First-principles data

Within optB88-vdW//r²SCAN+rVV10, the reaction [CHO2]* + Hf(NMe2)4 → NMe2* + [CHO2]Hf(NMe2)3* (Hf(NMe2)4 = tetrakis(dimethylamido)hafnium) at a full inhibitor layer of HCOOH (bound by HCOOH → CHO2* + ½ H2; 7.6 per nm²), less one molecule per cell, on bare Ru(0001) (1.57 nm² cell) (remark: not checked against measurements; from a constrained structure, not a true saddle) is found to have a transition-state energy referenced to the reactants at infinite separation of 0.52 eV and a surface reaction barrier starting from the adsorbed state of 1.61 eV.
Zn(iPr)2 adsorbed on hydroxylated α-Al2O3(0001), with 15.3 bridging OH per nm² (adsorbed as the whole molecule, 0.73 per square nanometre) was studied in r²SCAN+rVV10, where its net QTAIM charge of the adsorbate equals -0.03 e and its VL shift upon adsorption equals 0.60 eV.
Carbon diffusing interstitially in wurtzite AlN [P63mc] (path: the lowest for long-range travel within one plane, charge +2) was studied in DFT-PBEsol (remark: a rival form or path lies close; not checked against measurements), where its ΔV_m (> 0 if the migration barrier rises under compression) equals -4.1 Å3, its rate of change of the diffusion barrier with equibiaxial tensile strain in the (001) plane equals 122 meV/%, its lowest (signed) strain coefficient of the migration energy among orientations, under uniaxial tension along [100] equals -18 meV/% and its max. dE_m/dε over orientations (uniaxial stress ∥ [100], tensile ε > 0) equals 117 meV/%.
Within DFT-r2SCAN, an In atom (neighbours O at 2.06, 2.06, 2.12, 2.19 and 2.34 Å; nearest metal Ga at 2.93 Å; 2.27 Å from the defect) at an O vacancy (charge +1; the missing O was bonded to 2 In, 1 Ga and 1 Zn; nearest metals Ga at 1.8 Å, In at 2.3 Å, In at 2.4 Å, Zn at 2.5 Å and Ga at 3.2 Å) in amorphous In-Ga-Zn-O (In:Ga:Zn = 2:1:3) (remark: not checked against measurements; a learned potential made the glass; it may ionize in a larger cell; this method's Ga and In couplings were 30 to 70% too small in two measured radicals; the isotropic part lacks core polarization; this form is never the stable one in HSE06) is found to have a Fermi contact term for ¹¹⁵In of 358 MHz, a ¹¹⁵In hyperfine interaction along the principal axis of weakest coupling of 345 MHz, a ¹¹⁵In HFCC (intermediate-magnitude principal component) of 346 MHz and a ¹¹⁵In A-tensor principal value (largest by absolute value) of 383 MHz.